| crystal | space group | method | result |
|---|---|---|---|
| MoCrGaC | P63mc | r2SCAN | product of resistivity and electron mean free path along the least favourable axis 135 ×10⁻¹⁶ Ω m² |
| Bi2CaO5 | Cmcm, No. 63 | r2SCAN | product of resistivity and electron mean free path along the least favourable axis 371 ×10⁻¹⁶ Ω m² |
| Ga2AgCuCa | I-4m2, No. 119 | r2SCAN | product of resistivity and electron mean free path along the least favourable axis 10.2 ×10⁻¹⁶ Ω m² |
| Na2MnVSe4 | P2/m | r2SCAN | product of resistivity and electron mean free path along the least favourable axis 145 ×10⁻¹⁶ Ω m²; spin polarization of the current 100 % |